Computed values

Within DFT-PBEsol, BaMg3C4N8 (R-3m) (remark: doubtful: the cell and its end members may not have kept one structure) is found to have a formation energy referenced to the R-3m phases of MgCN2 and BaCN2 of 99.27 meV atom⁻¹.